Simulation summary

Formula	Case	Method	Remark	Result
free-standing (001) slab of monoclinic (P21/c) ZrO$_{2}$ with 6 cation layers	2×1 cell, bare, doped with 1 Si for Zr per 54 Å² cell, dopants in the outermost cation layer	r²SCAN+rVV10	not checked against measurements	mean doping-induced bond-vector change in cation layer 1 from the dopant-side face 0.41 Å; mean doping-induced bond-vector change in cation layer 2 from the dopant-side face 0.21 Å; mean doping-induced bond-vector change in cation layer 3 from the dopant-side face 0.07 Å; mean doping-induced bond-vector change in cation layer 4 from the dopant-side face 0.03 Å; mean doping-induced bond-vector change in cation layer 5 from the dopant-side face 0.02 Å; mean doping-induced bond-vector change in cation layer 6 from the dopant-side face 0.02 Å
free-standing rutile (P42/mnm) SnO$_{2}$(110) slab with 6 cation layers	2×1 cell, bare, doped with 1 Ge for Sn per 43 Å² cell, dopants in the outermost cation layer	r²SCAN+rVV10	not checked against measurements	mean doping-induced bond-vector change in cation layer 1 from the dopant-side face 0.09 Å; mean doping-induced bond-vector change in cation layer 2 from the dopant-side face 0.02 Å; mean doping-induced bond-vector change in cation layer 3 from the dopant-side face 0.01 Å; mean doping-induced bond-vector change in cation layer 4 from the dopant-side face 0.00 Å; mean doping-induced bond-vector change in cation layer 5 from the dopant-side face 0.00 Å; mean doping-induced bond-vector change in cation layer 6 from the dopant-side face 0.00 Å
free-standing (001) slab of monoclinic (P21/c) HfO$_{2}$ with 6 cation layers	2×1 cell, bare, doped with 2 Sm for Hf and 1 O vacancy per 53 Å² cell, dopants in the second cation layer	r²SCAN+rVV10	not checked against measurements; includes a move of the O vacancy to the surface	mean doping-induced bond-vector change in cation layer 1 from the dopant-side face 0.72 Å; mean doping-induced bond-vector change in cation layer 2 from the dopant-side face 0.33 Å; mean doping-induced bond-vector change in cation layer 3 from the dopant-side face 0.15 Å; mean doping-induced bond-vector change in cation layer 4 from the dopant-side face 0.07 Å; mean doping-induced bond-vector change in cation layer 5 from the dopant-side face 0.04 Å; mean doping-induced bond-vector change in cation layer 6 from the dopant-side face 0.03 Å
a free-standing (111) film of 6 cation layers cut from monoclinic (P21/c) HfO2	bare, doped with 2 N for O and 1 O vacancy per 49 Å² cell, dopants in the outermost cation layer	r²SCAN+rVV10	not checked against measurements	mean doping-induced bond-vector change in cation layer 1 from the dopant-side face 0.40 Å; mean doping-induced bond-vector change in cation layer 2 from the dopant-side face 0.10 Å; mean doping-induced bond-vector change in cation layer 3 from the dopant-side face 0.02 Å; mean doping-induced bond-vector change in cation layer 4 from the dopant-side face 0.01 Å; mean doping-induced bond-vector change in cation layer 5 from the dopant-side face 0.00 Å; mean doping-induced bond-vector change in cation layer 6 from the dopant-side face 0.00 Å
free-standing wz-AlN(10$\bar{1}$0) (bulk space group P6_3mc, thickness of 6 cation layers)	3×2 cell, bare, doped with 1 Ga for Al per 92 Å² cell, dopants in the outermost cation layer	r²SCAN+rVV10	not checked against measurements	mean doping-induced bond-vector change in cation layer 1 from the dopant-side face 0.02 Å; mean doping-induced bond-vector change in cation layer 2 from the dopant-side face 0.00 Å; mean doping-induced bond-vector change in cation layer 3 from the dopant-side face 0.00 Å; mean doping-induced bond-vector change in cation layer 4 from the dopant-side face 0.00 Å; mean doping-induced bond-vector change in cation layer 5 from the dopant-side face 0.00 Å; mean doping-induced bond-vector change in cation layer 6 from the dopant-side face 0.00 Å
a free-standing (100) film of 6 cation layers cut from polar orthorhombic (Pca21) HfO2	polar axis c, 1×2 cell, bare, doped with 2 La for Hf and 1 O vacancy per 51 Å² cell, dopants in the second cation layer	r²SCAN+rVV10	not checked against measurements; includes a move of the O vacancy to the surface	mean doping-induced bond-vector change in cation layer 1 from the dopant-side face 0.90 Å; mean doping-induced bond-vector change in cation layer 2 from the dopant-side face 0.68 Å; mean doping-induced bond-vector change in cation layer 3 from the dopant-side face 0.43 Å; mean doping-induced bond-vector change in cation layer 4 from the dopant-side face 0.13 Å; mean doping-induced bond-vector change in cation layer 5 from the dopant-side face 0.05 Å; mean doping-induced bond-vector change in cation layer 6 from the dopant-side face 0.03 Å
free-standing Hf$_{0.5}$Zr$_{0.5}$O$_{2}$ slab (parent phase: tetragonal P42/nmc, orientation: (101), cation layers: 6)	indexed on a 3.6 × 3.6 × 5.2 Å cell, Hf and Zr in alternate planes, bare, doped with 1 La for Hf and 1 interstitial H per 45 Å² cell, dopants in the outermost cation layer	r²SCAN+rVV10	not checked against measurements	mean doping-induced bond-vector change in cation layer 1 from the dopant-side face 0.37 Å; mean doping-induced bond-vector change in cation layer 2 from the dopant-side face 0.12 Å; mean doping-induced bond-vector change in cation layer 3 from the dopant-side face 0.05 Å; mean doping-induced bond-vector change in cation layer 4 from the dopant-side face 0.02 Å; mean doping-induced bond-vector change in cation layer 5 from the dopant-side face 0.01 Å; mean doping-induced bond-vector change in cation layer 6 from the dopant-side face 0.01 Å
free-standing (001) slab of antipolar orthorhombic (Pbca) HfO$_{2}$ with 6 cation layers	indexed on a 10.0 × 5.2 × 5.0 Å cell, bare, doped with 2 Gd for Hf and 1 O vacancy per 52 Å² cell, dopants in the outermost cation layer	r²SCAN+rVV10	not checked against measurements	mean doping-induced bond-vector change in cation layer 1 from the dopant-side face 0.48 Å; mean doping-induced bond-vector change in cation layer 2 from the dopant-side face 0.13 Å; mean doping-induced bond-vector change in cation layer 3 from the dopant-side face 0.05 Å; mean doping-induced bond-vector change in cation layer 4 from the dopant-side face 0.02 Å; mean doping-induced bond-vector change in cation layer 5 from the dopant-side face 0.01 Å; mean doping-induced bond-vector change in cation layer 6 from the dopant-side face 0.01 Å
a free-standing (101) film of 6 cation layers cut from anatase (I41/amd) TiO2	2×1 cell, bare, doped with 2 Sc for Ti and 1 O vacancy per 39 Å² cell, dopants in the middle layers	r²SCAN+rVV10	not checked against measurements	mean doping-induced bond-vector change in cation layer 1 from the surface, averaged over both faces 0.04 Å; mean doping-induced bond-vector change in cation layer 2 from the surface, averaged over both faces 0.17 Å; mean doping-induced bond-vector change in cation layer 3 from the surface, averaged over both faces 0.37 Å
I41/amd TiO$_{2}$ (anatase) as a freestanding (101) slab 6 cation layers thick	2×1 cell, bare, doped with 1 Si for Ti per 39 Å² cell, dopants in the second cation layer	r²SCAN+rVV10	not checked against measurements	mean doping-induced bond-vector change in cation layer 1 from the dopant-side face 0.06 Å; mean doping-induced bond-vector change in cation layer 2 from the dopant-side face 0.11 Å; mean doping-induced bond-vector change in cation layer 3 from the dopant-side face 0.05 Å; mean doping-induced bond-vector change in cation layer 4 from the dopant-side face 0.02 Å; mean doping-induced bond-vector change in cation layer 5 from the dopant-side face 0.01 Å; mean doping-induced bond-vector change in cation layer 6 from the dopant-side face 0.01 Å
isolated slab with 6 metal-atom layers built from bulk ferroelectric Pca21 ZrO$_{2}$ in the (001) orientation	polar axis c, 1×2 cell, with 2 × (OH⁻ added on the positive face and H⁺ added on the negative face), doped with 2 Gd for Zr and 1 O vacancy per 53 Å² cell, dopants in the outermost cation layer at the polarization's positive face	r²SCAN+rVV10	not checked against measurements; includes a lasting rearrangement of the host	mean bond-vector displacement upon doping in cation plane 1, counted from the positive polarization face 0.72 Å; mean bond-vector displacement upon doping in cation plane 2, counted from the positive polarization face 0.26 Å; mean bond-vector displacement upon doping in cation plane 3, counted from the positive polarization face 0.08 Å; mean bond-vector displacement upon doping in cation plane 4, counted from the positive polarization face 0.03 Å; mean bond-vector displacement upon doping in cation plane 5, counted from the positive polarization face 0.02 Å; mean bond-vector displacement upon doping in cation plane 6, counted from the positive polarization face 0.01 Å
isolated slab with 6 metal-atom layers built from bulk ferroelectric Pca21 ZrO$_{2}$ in the (100) orientation	polar axis c, 1×2 cell, bare, doped with 2 Nd for Zr and 1 O vacancy per 51 Å² cell, dopants in the outermost cation layer	r²SCAN+rVV10	not checked against measurements; the doped film is only metastable	mean doping-induced bond-vector change in cation layer 1 from the dopant-side face 0.97 Å; mean doping-induced bond-vector change in cation layer 2 from the dopant-side face 0.40 Å; mean doping-induced bond-vector change in cation layer 3 from the dopant-side face 0.16 Å; mean doping-induced bond-vector change in cation layer 4 from the dopant-side face 0.06 Å; mean doping-induced bond-vector change in cation layer 5 from the dopant-side face 0.04 Å; mean doping-induced bond-vector change in cation layer 6 from the dopant-side face 0.03 Å
free-standing HfO$_{2}$ slab (parent phase: tetragonal P42/nmc, orientation: (101), cation layers: 6)	indexed on a 3.6 × 3.6 × 5.2 Å cell, bare, doped with 2 Lu for Hf and 1 O vacancy per 45 Å² cell, dopants in the second cation layer	r²SCAN+rVV10	not checked against measurements; the doped film is only metastable	mean doping-induced bond-vector change in cation layer 1 from the dopant-side face 0.51 Å; mean doping-induced bond-vector change in cation layer 2 from the dopant-side face 0.30 Å; mean doping-induced bond-vector change in cation layer 3 from the dopant-side face 0.09 Å; mean doping-induced bond-vector change in cation layer 4 from the dopant-side face 0.04 Å; mean doping-induced bond-vector change in cation layer 5 from the dopant-side face 0.02 Å; mean doping-induced bond-vector change in cation layer 6 from the dopant-side face 0.01 Å
free-standing Hf$_{0.5}$Zr$_{0.5}$O$_{2}$ slab (parent phase: tetragonal P42/nmc, orientation: (101), cation layers: 6)	indexed on a 3.6 × 3.6 × 5.2 Å cell, Hf and Zr in alternate planes, bare, doped with 1 Mg for Hf and 1 O vacancy per 45 Å² cell, dopants in the second cation layer	r²SCAN+rVV10	not checked against measurements; the doped film is only metastable	mean doping-induced bond-vector change in cation layer 1 from the dopant-side face 0.51 Å; mean doping-induced bond-vector change in cation layer 2 from the dopant-side face 0.32 Å; mean doping-induced bond-vector change in cation layer 3 from the dopant-side face 0.10 Å; mean doping-induced bond-vector change in cation layer 4 from the dopant-side face 0.02 Å; mean doping-induced bond-vector change in cation layer 5 from the dopant-side face 0.01 Å; mean doping-induced bond-vector change in cation layer 6 from the dopant-side face 0.01 Å
isolated slab with 6 metal-atom layers built from bulk ferroelectric Pca21 HfO$_{2}$ in the (001) orientation	polar axis c, 1×2 cell, with 2 × (OH⁻ added on the positive face and H⁺ added on the negative face), doped with 1 Ba for Hf and 1 O vacancy per 52 Å² cell, dopants in the outermost cation layer at the polarization's positive face	r²SCAN+rVV10	not checked against measurements	mean bond-vector displacement upon doping in cation plane 1, counted from the positive polarization face 0.93 Å; mean bond-vector displacement upon doping in cation plane 2, counted from the positive polarization face 0.28 Å; mean bond-vector displacement upon doping in cation plane 3, counted from the positive polarization face 0.07 Å; mean bond-vector displacement upon doping in cation plane 4, counted from the positive polarization face 0.03 Å; mean bond-vector displacement upon doping in cation plane 5, counted from the positive polarization face 0.01 Å; mean bond-vector displacement upon doping in cation plane 6, counted from the positive polarization face 0.01 Å
free-standing ZrO$_{2}$ slab (parent phase: tetragonal P42/nmc, orientation: (101), cation layers: 6)	indexed on a 3.6 × 3.6 × 5.2 Å cell, bare, doped with 2 Al for Zr and 1 O vacancy per 45 Å² cell, dopants in the middle layers	r²SCAN+rVV10	not checked against measurements; the doped film is only metastable	mean doping-induced bond-vector change in cation layer 1 from the surface, averaged over both faces 0.14 Å; mean doping-induced bond-vector change in cation layer 2 from the surface, averaged over both faces 0.17 Å; mean doping-induced bond-vector change in cation layer 3 from the surface, averaged over both faces 0.45 Å